Calculated properties

With HSE06 on r2SCAN+rVV10 geometries, we obtain for La-doped polar orthorhombic Hf0.5Zr0.5O2 (Pca2₁) with La on 6.25% of cation sites and charge-compensating vacancies on 1.56% of O sites ((001) film, +1% biaxial strain, Hf15Zr15La2O63 SQS cell, homogeneous polarization switching via the tetragonal phase) (remark: not checked against measurements; the tetragonal structure is no minimum here, so the path may pass by others) a polarization switching barrier of 59.3 meV per formula unit.

Calculations on (diethylamino)trimethylsilane adsorbed on amorphous Al2O3 surface bearing 7.2 OH groups per nm² (surface cell area 1.11 nm²) with rev-vdW-DF2//r2SCAN+rVV10 (remark: not checked against measurements; one patch of a glass that a learned potential made; the slab has a lower form) yield a ΔE_ads for the molecularly adsorbed state (negative = stable) of -1.00 eV.

With r2SCAN on HSE06 geometries, we obtain for interstitial N next to interstitial N in monoclinic HfO2 in P21/c (charge -1, spin 1/2, about Ci symmetry) a net spin magnetization summed over all Hf sites of 0.20 electrons, a net spin magnetization summed over all N sites of 0.69 electrons and a net spin magnetization summed over all O sites of 0.10 electrons.

With ωB97X-D3(BJ), we obtain for gaseous iPr-fmd (name: the neutral radical of the N,N'-diisopropylformamidinato ligand) a length of the shortest C-H bond of 1.100 Å, a largest carbon–hydrogen bond length of 1.109 Å, a shortest C–C bond of 1.528 Å, a d_max(C–C bond) of 1.534 Å, a length of the shortest C-N bond of 1.314 Å and a largest carbon–nitrogen bond length of 1.457 Å.

Calculations on La-doped polar orthorhombic HfO2 (Pca2₁) with La on 6.25% of cation sites and charge-compensating vacancies on 1.56% of O sites ((001)-oriented film at -3% biaxial strain, single Hf30La2O63 special quasirandom structure) with PBEsol (remark: not checked against measurements) yield a mean static dielectric constant at fixed strain of 21.7, a clamped out-of-plane dielectric constant of the film (static) of 23.9, an average high-frequency dielectric constant ε∞ of 5.16, an εa at fixed strain (static, long axis) of 19.1, a static dielectric constant along b at fixed strain of 22.1 and an ε33^S (static, polar axis c) of 23.9.

With LAK with a full core hole on r2SCAN geometries, we obtain for an O atom (neighbours Ga at 1.87 Å (which has 4 O), Zn at 1.97 Å (4 O), Zn at 1.97 Å (4 O), Zn at 2.25 Å (5 O)) in amorphous mixed oxide of indium, gallium and zinc in the atomic proportions 1:3:6 (defect-free, melt-quenched sample 2, broadened by 1 eV, energy scale aligned to the experimental peak of ZnO) (remark: not checked against measurements; a learned potential made the glass) a maximum cross-section σ_max of the 1st of 3 O K-edge absorption peaks of 1.08 Mb, a σ_peak (O K-edge, 2nd of 3 peaks) of 0.83 Mb and a photoabsorption cross-section σ at the 3rd of 3 O K-edge peaks of 0.58 Mb.

Calculations on interstitial Zn in diamond cubic Si in Fd-3m (charge +1, 1 unpaired electron) with r²SCAN yield an onsite force constant Φii of the zinc atom along any direction of 5.3 eV/Å².

With ωB97M-V//ωB97X-D3(BJ), we obtain for the TeBr2 + O channel of gas-phase TeOBr2 dissociation (remark: not checked against measurements) a BDE at 0 K of 3.39 eV.

With optB88-vdW//rev-vdW-DF2, we obtain for BN in P-6m2 (remark: not checked against measurements) a harmonic formation enthalpy at 298 K relative to α-B and gaseous N2 at 1 bar of -1.347 eV/atom.

Calculations on the reaction TiCl4 → TiCl3* + Cl* on amorphous TiO2 surface bearing 4.1 OH groups per nm² (surface cell area 1.46 nm²) with HSE06-D3(BJ)//r2SCAN+rVV10 (remark: r2SCAN+rVV10 missed its lab check on barriers; one patch of a glass that a learned potential made) yield an ETS − E(separated reactants) of -1.10 eV.

With PBEsol, we obtain for Ge at the fcc Cu Σ5 (210)[001] symmetric tilt GB (one impurity atom per 0.86 nm²) (remark: the same calculation in r2SCAN missed its lab check) a segregation energy at the preferred site with respect to the substitutional position in bulk Cu (negative = exothermic) of -0.41 eV.

Calculations on the [01-1] step (for a miscut toward (111)) on the (211) surface of molybdenum in Im-3m (unreconstructed monolayer-high step modeled by a (533) vicinal slab with 14.4 Å terraces, at the Mo site having 13 neighbors within a radius of 3.25 Å) with PBEsol yield an atomic shift from the bulk-truncated position perpendicular to the vicinal plane (positive toward the vacuum) of 0.10 Å, a mean bond-length relaxation (d − d_bulk)/d_bulk of -0.8 % and an εd − EF (occupied states only) of -2.66 eV.